Calculated properties

formula; symmetry; case; theory; result
monoclinic AgCoTe4; P2/m; at 1 GPa; LDA; DOS near EF (about ±0.2 eV) 0.528 states/eV per atom
monoclinic AlGa2N2Sb; Cm; -; HSE06; DOS near EF (about ±0.2 eV) 0.165 states/eV per atom
trigonal Mo4NbTa; P3m1; -; r2SCAN+SOC; DOS near EF (about ±0.2 eV) 0.465 states/eV per atom
A15 V3Si; Pm-3n; -0.8% uniaxial strain along [111]; HSE06; "DOS near EF (about ±0.2 eV) 1.079 states/eV per atom; E_strained − E_unstrained 0.709 meV per atom; axial stress under uniaxial loading (tensile positive) -1.016 GPa"
β-Ge2Mo; I4/mmm; -; LDA (VWN); "DOS near EF (about ±0.2 eV) 0.250 states/eV per atom; average vF 3.862 10⁵ m/s"
tetragonal CuSi2Ti; P4/nmm; -; HSE06; "DOS near EF (about ±0.2 eV) 0.410 states/eV per atom; Voigt–Reuss–Hill shear modulus 100.3 GPa; aggregate Young's modulus Y (VRH) 244.4 GPa; elastic stiffness coefficient c11 258.1 GPa; elastic stiffness coefficient c12 119.0 GPa; elastic stiffness coefficient c13 85.25 GPa"
hexagonal InSiTi6; P-6m2; -; HISS; DOS near EF (about ±0.2 eV) 0.430 states/eV per atom
BaPdZn2Si; I4mm; +3% shear strain between [110] and [001]; HSE06; "DOS near EF (about ±0.2 eV) 0.382 states/eV per atom; E_strained − E_unstrained 1.790 meV per atom; shear stress 0.960 GPa"